Calculated properties

| formula | space group | case | method | electron mobility parallel to the electric field (Monte Carlo) [cm²/Vs] |
|---|---|---|---|---|
| ZnGeAsP | Cc | bands: hse06, direction: fastest, kelvin: 300, field: 100, length: 50 | ensemble Monte Carlo (on r2SCAN's valleys corrected by HSE06) | 1500 |